Calculated properties

Compound; Space group; Case; Functional; Remark; Result
Ti4Zr2C5; C2/m; Nb substituting for Zr, 1 in 6; r2SCAN+D3(BJ); -; substitutional energy 0.86 eV
BaCuCoF6; C2; -; hybrid DFT (HSE06); -; "calculated gap between the highest occupied and lowest unoccupied levels 3.292 eV; largest local magnetic moment (spin contribution) 2.715 μ_B"
Y₂TiNbGe₂; P-4m2; -; DFT (r2SCAN); -; "lattice constant a 4.042 Å; lattice constant c 7.742 Å"
TaMo₁₅; Pm-3m; neutral Mo vacancy (site 2 of 4), supercell size: 32 atoms, chemical potential limit: Ta-rich; vdW-DF3-opt1; doubtful: it includes the strain energy of another functional's geometry; formation energy E_f 3.15 eV
(11-20) Sc₂N surface; P6₃mc; 6.4 Å thin film; DFT (PBEsol); doubtful: the cells may differ in a second way, such as a distortion that only some of them made, so their differences needn't come from the stated change; γ_surf 1.75 J/m²
Sc4PtNi2Au; R-3m; -; HSE03; -; calculated E_g 0.00 eV
KAgZrF₆; P312; neutral K self-interstitial, 27-atom supercell, elemental reference states; hybrid DFT (HSE06); -; formation energy E_f -1.66 eV
Ba₂CaIn₂Sb₄; C2/m; neutral Ba on the Ca site, cell size N_atoms = 36; HSE12s; -; electronic density of states near the Fermi level (within about 0.4 eV) 0.199 states/eV per atom